HSE06 hybrid DFT predicts that Zn5HgSe3Te3 in P3m1 (remark: doubtful: it includes the strain energy of another functional's geometry) has a ΔHf of -0.62 eV per atom. DFT (PBEsol) predicts that MgTaAu6 in P4/mmm has a ΔHf of -0.10 eV per atom. rev-vdW-DF2 gives Hf2WSe3Te3 in P3m1 a ΔHf of -0.75 eV per atom. WC predicts that Nb2NiAl3 in P6_3/mmc (remark: doubtful: it includes the strain energy of another functional's geometry) has a ΔHf of -0.52 eV per atom. HSE06 hybrid DFT predicts that La3Ni2S6 in I4/mmm has a ΔHf of -1.70 eV per atom. DFT (PBEsol) gives GaAl3BAs5 in R3m (R3m ordering, 21% unlike pairs) a ΔHf of -0.19 eV per atom. HSE06 hybrid DFT gives EuLi4P3 in P4/mmm a ΔHf of -0.84 eV per atom. HSE06 hybrid DFT gives Nb5Mo4 in P-3m1 a ΔHf of -0.14 eV per atom. LAK gives NaYIn2I6 in R3 (remark: doubtful: it includes the strain energy of another functional's geometry) a ΔHf of -1.35 eV per atom. PBEsol+D3(BJ) gives NaBrF6 in R-3m a ΔHf of -1.45 eV per atom. PET-OMat-S (machine-learned potential) predicts that CePtIn2 in Cmcm has a ΔHf of -0.68 eV per atom. WC predicts that Na2InGaSe4 in Amm2 (remark: doubtful: it includes the strain energy of another functional's geometry) has a ΔHf of -0.75 eV per atom. DFT-LDA gives Cs3KAg2P2 in Pm a ΔHf of -0.37 eV per atom. revTPSS gives Cd7S3Te4 in R3m (remark: doubtful: it includes the strain energy of another functional's geometry) a ΔHf of -0.41 eV per atom. vdW-DF2 predicts that Cu3Sn2Sb in P4/mmm (remark: doubtful: it includes the strain energy of another functional's geometry) has a ΔHf of 0.49 eV per atom. PET-OMat-S (machine-learned potential) gives MgCr3VTe8 in R3m a ΔHf of -0.30 eV per atom.